DFT results

Q: What does rev-vdW-DF2 give for an ordered monolayer of the amine C8H19N (R-NH2 → RNH2*, R = octyl) on (111) face of bare copper (1-molecule cell, 3.64 molecules/nm²) (remark: this kind of calculation missed its lab check; such tilts were far too large)?
A: The chain tilt angle from the surface normal is 54 degrees.

Q: What does rev-vdW-DF2 give for an ordered monolayer of the phosphonic acid C18H39O3P (R-PO(OH)2 → RPO3H* + ½ H2, R = octadecyl) on bare Mo(110) (3.58 molecules per nm², 1 per cell) (remark: this kind of calculation missed its lab check; such tilts were far too large)?
A: The chain tilt angle from the surface normal is 50 degrees.